| Crystal | Symmetry | System | Method | Result |
|---|---|---|---|---|
| Cd2Zn4S2TeSe3 | #8 | +2% uniaxial deformation along [001] | Stillinger-Weber (force field) | volume 24.7 Å³ per atom |
| R-phase NiTi | #147 | +0.5% uniaxial deformation along [0001] | DFT (PBEsol) | density of states within about 0.4 eV of the Fermi level 1.181 states/eV per atom; energy relative to the unstrained cell 0.107 meV/atom; uniaxial stress, positive in tension 0.485 GPa |
| EuNi4Sb2 | #166 | - | HISS | density of states within about 0.2 eV of the Fermi level 0.275 states/eV per atom; spin polarisation near the Fermi level 1.56 %; largest spin moment on one atom 6.986 μB |
| Li2UO4 | Cmmm | - | r2SCAN+D3(BJ) | hole mass (harmonic mean over directions) 2.583 m_e |
| ordered Mg0.2Zn0.8O | #71 | - | hybrid DFT (HSE06) | mean electron effective mass 0.25 electron masses |
| ordered Cd0.5Hg0.5S | #160 | biaxially strained by +1.5% in the (10-10) plane | DFT (PBEsol) | volume 25.3 Å³ per atom |
| Ag3Ni3Al | #160 | cell parameters taken from Ag3Cu3Al | DFT (PBEsol) | mean distance to the nearest neighbour 2.602 Å; mean distance from the Ni site to its 12 nearest neighbours 2.704 Å |
| WO3 | #167 | - | PET-MAD-S 1.6 (machine-learned potential) | shear modulus (Hill average) 57.52 GPa; Young's modulus (Hill average) 125.2 GPa; elastic constant C11 140.6 GPa; elastic constant C12 -54.94 GPa; elastic constant C13 36.05 GPa; elastic constant C33 212.9 GPa |